First-principles data

Within r2SCAN+rVV10, the (1 1 0) surface of Al4Co3Cu (P4/mmm) (10.0 Å film) is found to have a density of states N(E) averaged over approximately E_F ± 0.2 eV of 0.543 states/eV per atom.
The (11-20) surface of GeInN2Zr4 (P-6m2) (4.9 Å film) was studied in HISS, where its density of states N(E) averaged over approximately E_F ± 0.2 eV equals 0.535 states/eV per atom.
The (11-20) surface of CuGa3Sc2 (P3m1) (10.5 Å film) was studied in GGA-PBEsol, where its density of states N(E) averaged over approximately E_F ± 0.2 eV equals 0.635 states/eV per atom.
The (010) surface of In4GaTe3Se2 (R3m) (4.2 Å film) was studied in GGA-PBEsol (remark: doubtful), where its density of states N(E) averaged over approximately E_F ± 0.2 eV equals 0.059 states/eV per atom.
A (001) film of Sc2ZrN3 (about 10 Å thick ({110} on the underlying cubic axes), with Y for the outermost Sc) was studied in GGA-PBEsol, where its density of states N(E) averaged over approximately E_F ± 0.2 eV equals 0.422 states/eV per atom.
AuPd5 (C2/m) was studied in GGA-PBEsol, where its density of states N(E) averaged over approximately E_F ± 0.2 eV equals 1.809 states/eV per atom.
The (1 0 0) surface of Ni6SeSnTe (I4mm) (3.7 Å film) was studied in GGA-PBEsol, where its density of states N(E) averaged over approximately E_F ± 0.2 eV equals 1.154 states/eV per atom.
The (110) surface of FeCo2Al3 (P4/mmm) (4.0 Å film) was studied in HSE, where its density of states N(E) averaged over approximately E_F ± 0.2 eV equals 0.238 states/eV per atom, its spin polarization near the Fermi level equals 19.05 % and its largest local magnetic moment (spin contribution) equals 2.860 Bohr magnetons.